r2SCAN+SOC run on Ru₂Cu₃Pt₅Al₄ (No. 38) (remark: doubtful: it includes the strain energy of another functional's geometry) finished: energy of mixing from RuCu4Al2 and RuPt4Al2 in the I4mm structure = -131.8 meV/atom